DFT results

Calculations on Pb₄CdTe₅ (I4/mmm, #139) with HSE06 yield a strong optical absorption onset E_onset at 10 μm⁻¹ of 1.608 eV, a 589 nm reflectivity of 62.20 %, a n(589 nm) of 6.249, an extinction coefficient k at 589 nm of 3.685, a n(193 nm) of 1.252 and an extinction coefficient k at 193 nm of 1.366.
With mBJ, we obtain for GeCO4 (I-4) a strong optical absorption onset E_onset at 10 μm⁻¹ of 8.242 eV, a 589 nm reflectivity of 4.851 %, a n(589 nm) of 1.565, an extinction coefficient k at 589 nm of 0.000, a n(193 nm) of 1.716 and an extinction coefficient k at 193 nm of 0.000.
With DD-RSH-CAM, we obtain for Mg₃TeSe₂ (Immm, #71) a strong optical absorption onset E_onset at 10 μm⁻¹ of 3.918 eV, a 589 nm reflectivity of 20.84 %, a n(589 nm) of 2.680, an extinction coefficient k at 589 nm of 0.011, a n(193 nm) of 2.351 and an extinction coefficient k at 193 nm of 1.997.
Calculations on MoPF₆ (R3̄, #148) with HSE06 yield a strong optical absorption onset E_onset at 10 μm⁻¹ of 4.070 eV, a 589 nm reflectivity of 8.592 %, a n(589 nm) of 1.829, an extinction coefficient k at 589 nm of 0.000, a n(193 nm) of 1.564 and an extinction coefficient k at 193 nm of 0.732.
With r2SCAN, we obtain for Mg2Ti2Ir2InAl (P-4m2) (+1% biaxial strain in the (001) plane, other dimensions held) a strong optical absorption onset E_onset at 10 μm⁻¹ of 1.475 eV, a 589 nm reflectivity of 58.81 %, a n(589 nm) of 5.337, an extinction coefficient k at 589 nm of 3.417, a n(193 nm) of 1.768 and an extinction coefficient k at 193 nm of 2.162.
With evGW0@r2SCAN, we obtain for coesite (SiO₂) ((100) biaxial strain, ε = -2%) a strong optical absorption onset E_onset at 10 μm⁻¹ of 10.98 eV, a 589 nm reflectivity of 4.134 %, a n(589 nm) of 1.510, an extinction coefficient k at 589 nm of 0.000, a n(193 nm) of 1.577 and an extinction coefficient k at 193 nm of 0.000. Experimentally, unstrained SiO2 (coesite, C2/c) has a refractive index of 1.6 (at 589 nm).
With rev-vdW-DF2, we obtain for H₄PdO₂I₂ (Pmna, #53) (at a pressure of 2.5 GPa) a strong optical absorption onset E_onset at 10 μm⁻¹ of 0.691 eV, a 589 nm reflectivity of 29.61 %, a n(589 nm) of 2.585, an extinction coefficient k at 589 nm of 1.356, a n(193 nm) of 2.382 and an extinction coefficient k at 193 nm of 1.170.
With HSE06, we obtain for Mg₂Ta₂O₇ (C2/m, #12) ([100] axis strained uniaxially by -0.5%) a strong optical absorption onset E_onset at 10 μm⁻¹ of 6.097 eV, a 589 nm reflectivity of 8.918 %, a n(589 nm) of 1.851, an extinction coefficient k at 589 nm of 0.000, a n(193 nm) of 2.531 and an extinction coefficient k at 193 nm of 0.463.
Calculations on MgZn₅SiO₈ (Immm, #71) with PBEsol yield a strong optical absorption onset E_onset at 10 μm⁻¹ of 3.794 eV, a 589 nm reflectivity of 13.26 %, a n(589 nm) of 2.146, an extinction coefficient k at 589 nm of 0.004, a n(193 nm) of 2.003 and an extinction coefficient k at 193 nm of 0.690.
With HSE06, we obtain for Na₃Ag₃Sb₂ (R3̄m, #166) a strong optical absorption onset E_onset at 10 μm⁻¹ of 1.420 eV, a 589 nm reflectivity of 42.69 %, a n(589 nm) of 4.394, an extinction coefficient k at 589 nm of 1.255, a n(193 nm) of 0.903 and an extinction coefficient k at 193 nm of 1.606.
Calculations on ZrSe3 (P21/m) (+3% biaxial strain in the (001) plane) with r2SCAN-L yield a strong optical absorption onset E_onset at 10 μm⁻¹ of 1.782 eV, a 589 nm reflectivity of 31.36 %, a n(589 nm) of 3.457, an extinction coefficient k at 589 nm of 0.532, a n(193 nm) of 1.078 and an extinction coefficient k at 193 nm of 1.900.
Calculations on InBiSb₂S₃Te₃ (Pm, #6) with r2SCAN (remark: doubtful) yield a strong optical absorption onset E_onset at 10 μm⁻¹ of 1.271 eV.
With LAK, we obtain for K2SrPbGe2O7 (P3) a strong optical absorption onset E_onset at 10 μm⁻¹ of 3.991 eV, a 589 nm reflectivity of 9.155 %, a n(589 nm) of 1.868, an extinction coefficient k at 589 nm of 0.000, a n(193 nm) of 1.780 and an extinction coefficient k at 193 nm of 0.470.
Calculations on MgTe (P42/mnm) with WC yield a strong optical absorption onset E_onset at 10 μm⁻¹ of 3.319 eV, a 589 nm reflectivity of 20.77 %, a n(589 nm) of 2.675, an extinction coefficient k at 589 nm of 0.000, a n(193 nm) of 1.445 and an extinction coefficient k at 193 nm of 2.315.
Calculations on AgYS₂O₈ (C2/m, #12) with mTASK yield a strong optical absorption onset E_onset at 10 μm⁻¹ of 8.142 eV, a 589 nm reflectivity of 4.341 %, a n(589 nm) of 1.526, an extinction coefficient k at 589 nm of 0.000, a n(193 nm) of 1.673 and an extinction coefficient k at 193 nm of 0.014.
Calculations on AuS₂Cl (C222₁, #20) ([100] axis strained uniaxially by -1%) with DD-r2SCANH yield a strong optical absorption onset E_onset at 10 μm⁻¹ of 2.261 eV, a 589 nm reflectivity of 32.87 %, a n(589 nm) of 3.681, an extinction coefficient k at 589 nm of 0.143, a n(193 nm) of 2.174 and an extinction coefficient k at 193 nm of 1.000.
Calculations on Al₄CO₄ (Cmc2₁, #36) (applied [010]–[100] shear of +4.5%) with LAK yield a strong optical absorption onset E_onset at 10 μm⁻¹ of 5.765 eV, a 589 nm reflectivity of 7.885 %, a n(589 nm) of 1.781, an extinction coefficient k at 589 nm of 0.000, a n(193 nm) of 2.217 and an extinction coefficient k at 193 nm of 0.302. In the lab, unstrained Al4CO4 (orthorhombic) shows a refractive index of 1.985 (at 589 nm, least principal value).
Calculations on TeSe3O8 (Pm) (-1% uniaxial strain along [010]) with rev-vdW-DF2 yield a strong optical absorption onset E_onset at 10 μm⁻¹ of 3.725 eV, a 589 nm reflectivity of 17.43 %, a n(589 nm) of 2.434, an extinction coefficient k at 589 nm of 0.000, a n(193 nm) of 1.747 and an extinction coefficient k at 193 nm of 1.614.
With LC-ωPBE, we obtain for K₂NaYCl₆ (R3̄, #148) ((0001) biaxial strain, ε = +3%) a strong optical absorption onset E_onset at 10 μm⁻¹ of 12.03 eV, a 589 nm reflectivity of 3.377 %, a n(589 nm) of 1.450, an extinction coefficient k at 589 nm of 0.000, a n(193 nm) of 1.510 and an extinction coefficient k at 193 nm of 0.000.
Calculations on CuNbO₃ (P2₁/c, #14) ((001) biaxial strain, ε = +1%) with HSE12s yield a strong optical absorption onset E_onset at 10 μm⁻¹ of 2.472 eV, a 589 nm reflectivity of 25.96 %, a n(589 nm) of 3.078, an extinction coefficient k at 589 nm of 0.002, a n(193 nm) of 2.686 and an extinction coefficient k at 193 nm of 1.073.
Calculations on Al₆PAs₅ (R3, #146) with r2SCAN yield a strong optical absorption onset E_onset at 10 μm⁻¹ of 3.344 eV, a 589 nm reflectivity of 27.08 %, a n(589 nm) of 3.170, an extinction coefficient k at 589 nm of 0.000, a n(193 nm) of 1.473 and an extinction coefficient k at 193 nm of 2.879.
With ωB97X, we obtain for CaAgSb (Pnma, #62) (+1.5% biaxial (001) strain at constant perpendicular cell length) a strong optical absorption onset E_onset at 10 μm⁻¹ of 5.256 eV, a 589 nm reflectivity of 20.33 %, a n(589 nm) of 2.643, an extinction coefficient k at 589 nm of 0.000, a n(193 nm) of 4.324 and an extinction coefficient k at 193 nm of 1.715.
Calculations on Nb₂MoO₈ (Cmm2, #35) (fixed V₂MoO₈ cell) with v2-sregTM yield a strong optical absorption onset E_onset at 10 μm⁻¹ of 2.898 eV, a 589 nm reflectivity of 19.97 %, a n(589 nm) of 2.616, an extinction coefficient k at 589 nm of 0.004, a n(193 nm) of 1.752 and an extinction coefficient k at 193 nm of 1.768.
With rev-vdW-DF2, we obtain for Bi₃SbSe₂Te₄ (Pm, #6) a strong optical absorption onset E_onset at 10 μm⁻¹ of 1.052 eV, a 589 nm reflectivity of 70.25 %, a n(589 nm) of 5.254, a n(193 nm) of 1.521 and an extinction coefficient k at 193 nm of 0.994.